Q: What does PBE+D3(BJ) give for a sheet of ZrSn2S6 (space group C2/m) (2 ML)?
A: The E_vac − E_CBM is 5.7 eV.

Q: What does DFT-PBEsol give for neutral V_Cd (site 2 of 3) in ordered Cd0.75Zn0.25S (space group P3m1) (relative to the pure elements, supercell of 32 atoms)?
A: The defect formation enthalpy ΔHf is 3.8 eV.